DFT results

Calculations on the gas-phase dissociation Y(NH2)(OEt)2⁺ → Y(OEt)2⁺ + NH2 with ωB97M-V//ωB97X-D3(BJ) (remark: not checked against measurements) yield a ΔE_diss(0 K) of 1.46 eV.
With ωB97M-V//ωB97X-D3(BJ), we obtain for the gas-phase dissociation AlMe2(NiPr2)⁺ → AlMe2 + NiPr2⁺ (rearranged) (remark: not checked against measurements) a ΔE_diss(0 K) of 1.44 eV.
Calculations on the gas-phase dissociation IrCp(vtms)(CO)⁺ → Ir(vtms)(CO)⁺ (rearranged) + Cp (vtms: vinyltrimethylsilane) with ωB97M-V//ωB97X-D3(BJ) (remark: not checked against measurements) yield a ΔE_diss(0 K) of 3.89 eV.
With ωB97M-V//ωB97X-D3(BJ), we obtain for the gas-phase dissociation MgCp(SiH3)⁺ → Mg(SiH3) + Cp⁺ (remark: not checked against measurements) a ΔE_diss(0 K) of 3.69 eV.
Calculations on the gas-phase dissociation Si(NMe2)(OMe)⁺ → Si(OMe) + NMe2⁺ (rearranged) with ωB97M-V//ωB97X-D3(BJ) (remark: not checked against measurements) yield a ΔE_diss(0 K) of 1.64 eV.
With ωB97M-V//ωB97X-D3(BJ), we obtain for the gas-phase dissociation Y(NCO)3⁺ → Y(NCO)2⁺ + NCO (remark: not checked against measurements) a ΔE_diss(0 K) of 1.50 eV.
With ωB97M-V//ωB97X-D3(BJ), we obtain for the gas-phase dissociation Ni(dmae)2⁺ → Ni(dmae) + dmae⁺ (rearranged) (dmae: 2-dimethylaminoethoxo) (remark: not checked against measurements) a ΔE_diss(0 K) of 2.68 eV.
With ωB97M-V//ωB97X-D3(BJ), we obtain for the gas-phase dissociation TeH(hmds)⁺ → TeH⁺ + hmds (hmds: bis(trimethylsilyl)amido) (remark: not checked against measurements) a ΔE_diss(0 K) of 4.06 eV.
With ωB97M-V//ωB97X-D3(BJ), we obtain for the gas-phase dissociation ScCl3(NCMe)⁻ (rearranged) → ScCl3⁻ + MeCN (NCMe: acetonitrile) (remark: not checked against measurements) a ΔE_diss(0 K) of 0.89 eV.
With ωB97M-V//ωB97X-D3(BJ), we obtain for Ru(PF3)4⁺ formation via neutral loss of PF3 from Ru(PF3)5⁺ in the gas phase (remark: not checked against measurements) a ΔE_diss(0 K) of 1.46 eV.
With ωB97M-V//ωB97X-D3(BJ), we obtain for the gas-phase dissociation SbCl2(NEtMe)⁻ → SbCl2⁻ + NEtMe (remark: not checked against measurements; a ground state's spin is unsure) a ΔE_diss(0 K) of 1.95 eV.
With ωB97M-V//ωB97X-D3(BJ), we obtain for the gas-phase dissociation Zr(OMe)4(OMe2)⁺ → Zr(OMe)4 + Me2O⁺ (remark: not checked against measurements) a ΔE_diss(0 K) of 2.11 eV.
Calculations on the gas-phase dissociation AlCl2(NMe2)⁺ → AlCl2 + NMe2⁺ (rearranged) with ωB97M-V//ωB97X-D3(BJ) (remark: not checked against measurements) yield a ΔE_diss(0 K) of 1.39 eV.
Calculations on the gas-phase dissociation YCp2H⁻ → YCp2⁻ + H with ωB97M-V//ωB97X-D3(BJ) (remark: not checked against measurements; spin-contaminated) yield a ΔE_diss(0 K) of 3.12 eV.
Calculations on the gas-phase dissociation Sb(NEtMe)2(OH)⁻ → Sb(NEtMe)(OH)⁻ + NEtMe with ωB97M-V//ωB97X-D3(BJ) (remark: not checked against measurements; the ion is at best metastable) yield a ΔE_diss(0 K) of 1.18 eV.
With ωB97M-V//ωB97X-D3(BJ), we obtain for the gas-phase dissociation Cu(hfac)2⁻ → Cu(hfac) + hfac⁻ (hfac: hexafluoroacetylacetonato) (remark: not checked against measurements) a ΔE_diss(0 K) of 2.11 eV.
With ωB97M-V//ωB97X-D3(BJ), we obtain for the gas-phase dissociation SnCl3(NMe2)⁺ → SnCl3 + NMe2⁺ (rearranged) (remark: not checked against measurements) a ΔE_diss(0 K) of -0.04 eV.
Calculations on the gas-phase dissociation PdCl2(cod)⁺ → PdCl2 + cod⁺ (cod: 1,5-cyclooctadiene) with ωB97M-V//ωB97X-D3(BJ) (remark: not checked against measurements) yield a ΔE_diss(0 K) of 2.60 eV.
With ωB97M-V//ωB97X-D3(BJ), we obtain for the gas-phase dissociation Mo(CO)5(py)⁺ → Mo(CO)5 + pyridine⁺ (py: pyridine) (remark: not checked against measurements; far from the other functionals) a ΔE_diss(0 K) of 3.62 eV.
Calculations on the gas-phase dissociation SbCl2(OiPr)⁻ → SbCl(OiPr)⁻ + Cl with ωB97M-V//ωB97X-D3(BJ) (remark: not checked against measurements) yield a ΔE_diss(0 K) of 3.49 eV.
Calculations on the gas-phase dissociation NbF5(py)⁻ → NbF4(py) + F⁻ (py: pyridine) with ωB97M-V//ωB97X-D3(BJ) (remark: not checked against measurements) yield a ΔE_diss(0 K) of 3.38 eV.
With ωB97M-V//ωB97X-D3(BJ), we obtain for the gas-phase dissociation SnH3(hmds)⁻ → SnH2(hmds)⁻ + H (hmds: bis(trimethylsilyl)amido) (remark: not checked against measurements) a ΔE_diss(0 K) of 0.92 eV.
Calculations on the gas-phase dissociation Y(SMe)3⁺ → Y(SMe)2 + SMe⁺ (rearranged) with ωB97M-V//ωB97X-D3(BJ) (remark: not checked against measurements) yield a ΔE_diss(0 K) of 3.72 eV.
Calculations on the gas-phase dissociation NbF4(OtBu)⁻ → NbF3(OtBu)⁻ + F with ωB97M-V//ωB97X-D3(BJ) (remark: not checked against measurements) yield a ΔE_diss(0 K) of 5.63 eV.
With ωB97M-V//ωB97X-D3(BJ), we obtain for the gas-phase dissociation La(NHMe)3⁺ (rearranged) → La(NHMe)2⁺ (rearranged) + NHMe (remark: not checked against measurements) a ΔE_diss(0 K) of 1.37 eV.
Calculations on the gas-phase dissociation S(NEtMe)2⁺ → S(NEtMe)⁺ + NEtMe with ωB97M-V//ωB97X-D3(BJ) (remark: not checked against measurements) yield a ΔE_diss(0 K) of 2.48 eV.
With ωB97M-V//ωB97X-D3(BJ), we obtain for the gas-phase dissociation Si(OMe)3(acac)⁻ → Si(OMe)2(acac) + OCH3⁻ (acac: acetylacetonato) (remark: not checked against measurements) a ΔE_diss(0 K) of 2.34 eV.
Calculations on the gas-phase dissociation Zr(NHtBu)(OMe)3⁻ → Zr(NHtBu)(OMe)2⁻ + OCH3 with ωB97M-V//ωB97X-D3(BJ) (remark: not checked against measurements; the ion is at best metastable) yield a ΔE_diss(0 K) of 4.12 eV.
Calculations on the gas-phase dissociation PdCpH⁻ → PdCp + H⁻ with ωB97M-V//ωB97X-D3(BJ) (remark: not checked against measurements; a structure keeps a stray imaginary mode) yield a ΔE_diss(0 K) of 3.15 eV.
With ωB97M-V//ωB97X-D3(BJ), we obtain for the gas-phase dissociation MoCl3(NCMe)⁻ (rearranged) → MoCl2(NCMe) + Cl⁻ (NCMe: acetonitrile) (remark: not checked against measurements; the ion may have a lower form) a ΔE_diss(0 K) of 2.03 eV.
Calculations on the gas-phase dissociation YCp2Br⁻ → YCp2 + Br⁻ with ωB97M-V//ωB97X-D3(BJ) (remark: not checked against measurements) yield a ΔE_diss(0 K) of 2.18 eV.
With ωB97M-V//ωB97X-D3(BJ), we obtain for the gas-phase dissociation Sn(NMe2)4⁺ → Sn(NMe2)3 + NMe2⁺ (rearranged) (remark: not checked against measurements) a ΔE_diss(0 K) of 1.11 eV.